At the HSE06 level, the (100) surface of CsCuS (Cmcm) (5.3 Å film) shows an electron affinity of 0.6 eV.

According to LDA, a 2D sheet of GaAlSeS (P3m1) (4 layers) (remark: doubtful) has an electron affinity of 3.7 eV.